We ran r2SCAN on interstitial fluorine in amorphous indium gallium zinc oxide (In:Ga:Zn = 1:3:6) (at a site where it rests at charge -1 as a fluoride ion, with F bonded to Ga at 1.95 Å, Zn at 2.21 Å, Zn at 2.33 Å, Fermi level at the conduction band minimum, against ½F2) (remark: a learned potential made the glass; not checked against measurements; one site in one model) and found that its E_form, charge state -1 is -3.47 eV. We ran r2SCAN on the nitrogen-on-oxygen substitutional defect in InGaZnO₄ (amorphous) (at an O site originally bonded to Zn at 1.92 Å, Zn at 1.95 Å, In at 2.09 Å, Zn at 2.22 Å, Fermi level at the conduction band minimum, against ½N2 and ½O2) (remark: a learned potential made the glass; not checked against measurements, and a related check on crystals missed; a single hole may be bound too weakly; one site in one model) and found that its E_form, charge state 0 is 4.62 eV. We ran r2SCAN on oxygen vacancy near the interface of silicon (001) with Al₂O₃ (2.8 Å into the amorphous Al2O3 from interface 1, the upper (001) face of Si against Al2O3, at a site bonded to 3 Al, Fermi level at the VBM of Si, against O2 molecules) (remark: one site in one model; a nearby site is lower; a lower state of another sort isn't counted; a lower structure may be missing; not checked against measurements) and found that its E_form(q = +2) is 5.64 eV. We ran RPBE//rev-vdW-DF2 on RuO(OH) adsorbed on Ru/Si-terminated CsCl-type RuSi(110) (remark: the same calculation in rev-vdW-DF2 missed its lab check) and found that its formation energy (reference species: Ru(s), H₂O(g), H₂(g)) is 1.70 eV. We ran rev-vdW-DF2 on NH adsorbed on the Mo(110) surface with 12.5 preadsorbed NH per nm² (1.12 nm² cell) (remark: this method missed its lab check on clean surfaces; the layer rearranges into a higher form than its reference, and a lower one may exist) and found that its ΔE_form (ref. NH₃(g) and H₂(g)) is -0.57 eV and its adsorption energy relative to that on the clean surface (positive = destabilized) is 0.88 eV. We ran r2SCAN on near-interface O vacancy in Al₂O₃/Al₀.₂₅Ga₀.₇₅N(0001) (4.8 Å into the amorphous Al2O3 from interface 1, the Ga face, (0001), of Al0.25Ga0.75N against Al2O3, at a site bonded to 3 Al, Fermi level at the VBM of Al0.25Ga0.75N, against O2 molecules) (remark: one site in one model; not checked against measurements) and found that its E_form(q = +1) is 4.65 eV and its E_form(q = 0) is 6.70 eV. When interstitial oxygen in amorphous indium gallium zinc oxide (In:Ga:Zn = 2:3:1) (at a site where it rests at charge 0 as a peroxide ion, with O bonded to Ga at 1.95 Å, In at 2.11 Å, and O bonded to Ga at 2.09 Å, In at 2.17 Å, In at 2.27 Å, Fermi level at the conduction band minimum, against ½O2) is calculated with HISS (remark: a learned potential made the glass; not checked against measurements, and a related check on crystals missed; one site in one model), the E_form, charge state 0 is 0.92 eV and the E_form, charge state -2 is -2.28 eV. We ran r2SCAN on O-vacancy defect near the interface of an amorphous Al₂O₃ film on amorphous InGaZnO₄ (4.2 Å into the amorphous Al2O3 from interface 2, at a site bonded to 3 Al, Fermi level at the VBM of amorphous InGaZnO4, against O2 molecules) (remark: one site in one model; not converged with the cell's size; not checked against measurements) and found that its E_form(q = 0) is 6.70 eV. We ran HISS on an interstitial O2 molecule in amorphous In-Ga-Zn oxide (In:Ga:Zn = 1:3:2) (at a site beside a void where it rests at charge 0 as a triplet O2 molecule, with O bonded to In at 2.39 Å, and O bonded to Zn at 2.41 Å, Fermi level at the conduction band minimum, against O2 gas) (remark: a learned potential made the glass; not checked against measurements, and a related check on crystals missed; without dispersion; one site in one model) and found that its E_form, charge state 0 is 1.73 eV, its E_form, charge state -1 is -0.05 eV and its E_form, charge state -2 is -1.21 eV. When CoCl adsorbed on Si-terminated CoSi2(111) precovered with 8.1 Cl per nm² (1.12 nm² cell) is calculated with rev-vdW-DF2 (remark: this method missed its lab check on clean surfaces; the layer rearranges into a higher form than its reference, and a lower one may exist), the formation energy (reference species: Co(s), HCl(g), H₂(g)) is 1.23 eV and the adsorption energy relative to that on the clean surface (positive = destabilized) is 2.40 eV. When substitutional N at the O site in a-InGaZnO with In:Ga:Zn = 1:4:1 (at an O site originally bonded to Ga at 1.91 Å, Zn at 1.92 Å, In at 2.44 Å, Fermi level at the conduction band minimum, against ½N2 and ½O2) is calculated with DD-PBE0 (remark: a learned potential made the glass; not checked against measurements, and a related check on crystals missed; a single hole may be bound too weakly; one site in one model), the E_form, charge state 0 is 4.37 eV. When SiH₂N(C(CH₃)(NCH₃))(CH₃) on the Ni-terminated δ-Ni₂Si(100) surface (b < a < c) is calculated with r2SCAN+rVV10//rev-vdW-DF2 (remark: the same calculation in rev-vdW-DF2 missed its lab check), the formation energy relative to CH₄(g), NH₃(g), SiH₄(g) and H₂(g) is 1.53 eV. We ran HSE06 on chlorine incorporated in place of oxygen in an amorphous Ga-Zn-O network (Ga-to-Zn ratio of 1 to 5) (at an O site originally bonded to Zn at 1.82 Å, Zn at 2.05 Å, Zn at 2.12 Å, Zn at 2.18 Å, Fermi level at the conduction band minimum, against ½Cl2 and ½O2) (remark: a learned potential made the glass; not checked against measurements; one site in one model) and found that its E_form, charge state +1 is 1.27 eV. When chlorine incorporated in place of oxygen in an amorphous In-Ga-O network (In-to-Ga ratio of 1 to 1) (at an O site originally bonded to Ga at 1.83 Å, In at 2.09 Å, In at 2.10 Å, Fermi level at the conduction band minimum, against ½Cl2 and ½O2) is calculated with HSE06 (relaxed in HSE06) (remark: a learned potential made the glass; not checked against measurements; one site in one model; the ion has left its site, so it's more like an interstitial near a neutral vacancy), the E_form, charge state -1 is 2.95 eV. When Ir(111) with adsorbed CHCCH is calculated with RPBE//rev-vdW-DF2 (remark: the same calculation in rev-vdW-DF2 missed its lab check), the ΔE_form (ref. CH₄(g) and H₂(g)) is 4.12 eV. When the Al/Sc-terminated Al₃Sc(111) surface with adsorbed Al(N(CH₃)₂)I is calculated with RPBE//rev-vdW-DF2 (remark: the same calculation in rev-vdW-DF2 missed its lab check), the formation energy E_f with respect to solid aluminum and gaseous CH₄, NH₃, HI and H₂ is 0.47 eV.